Formula  Space group  Method  Ratio of absorption cross-section to particle volume for a small sphere suspended in water at wavelengths of 400 to 700 nm [μm²/μm³]  Ratio of absorption cross-section to particle volume for a small sphere suspended in water at wavelengths of 700 to 1350 nm [μm²/μm³]
SrCu6Al6  Immm  r²SCAN  14  4.2